At the ωB97M-V/SMD//B3LYP-D4 level, Ge(OH)₃-SiH₃ Ge-Si bond oxidation by peracetic acid (PAA) with HF in water, cluster model of SiGe (3 further explicit waters, etchant at 1 mol/L, its parts already together, multistep oxidation) (remark: this method missed its lab check; the vibrations don't confirm a saddle) shows an electronic energy of the eighth transition state relative to the separated reactants (H transfer) of -53.5 kJ/mol.